Calculations on MoO2(acac)2 adsorbed on Mo(110) precovered with 24.0 B per nm² (1.75 nm² cell, acac: acetylacetonate) with r2SCAN+rVV10//rev-vdW-DF2 (remark: the same calculation in rev-vdW-DF2 missed its lab check on clean surfaces; a ligand has nearly left the adsorbed molecule; the search may have missed a lower arrangement of the layer) yield an energy of adsorption (negative = exothermic) of -3.20 eV.
With HSE06 on r2SCAN geometries (VASP), we obtain for P substituting for As at an extrinsic stacking fault (ESF) on (111) in cubic GaAs [F-43m] (net charge 0 e) (remark: not checked against measurements) an E_seg at the site nearest the fault plane, negative for binding of -0.001 eV.